Computed values

monoclinic ZrSnO₄ (C2/c)
functional: r2SCAN
formation energy: -2.7 eV/atom

trigonal CaH₂CdO₂Cl₂ (P3m1)
functional: MACE-MPA-0+D3(BJ) (machine-learned potential)
formation energy: -1.8 eV/atom

rhombohedral CaZn₃O₄ (R3m)
functional: LDA
formation energy: -1.9 eV/atom

lithium niobate-type magnesium titanate
functional: PBEsol
formation energy: -3.1 eV/atom
experimental value: MgTiO3 (geikielite, rhombohedral, R-3): formation enthalpy = -1573 kJ/mol (298 K)

monoclinic Ti₃NbAl₄ (C2)
functional: BEEF-vdW
formation energy: -0.3 eV/atom

tetragonal BaRh₂Sn₂ (I4/mmm)
functional: r2SCAN+rVV10
formation energy: -0.7 eV/atom

trigonal Mo₃SnS₇Se (P3m1)
functional: r2SCAN+D3(BJ)
formation energy: -0.8 eV/atom

monoclinic BaPbS₂ (Pm)
functional: PBEsol
formation energy: -1.4 eV/atom

tetragonal W₂NbSb (P4₂/mmc)
functional: LDA
formation energy: 0.1 eV/atom

tetragonal ScZnIn₂ (P4/mmm)
functional: r2SCAN
formation energy: -0.4 eV/atom

PtO2 (R-3m)
functional: r2SCAN+D3(BJ)
formation energy: -0.6 eV/atom
experimental value: PtO2 (phase not stated): formation enthalpy = -0.464 eV/atom (298 K)

orthorhombic CsKAuSb (Ama2)
functional: LDA
remark: doubtful: it includes the strain energy of another functional's geometry
formation energy: -0.5 eV/atom